DFT results

monoclinic ZrTiVSe6 (space group Cm) | LDA (remark: doubtful: it includes the strain energy of another functional's geometry) | energy of mixing from Ti2VSe6 and Zr2VSe6 in the C2/m structure 9.135 meV/atom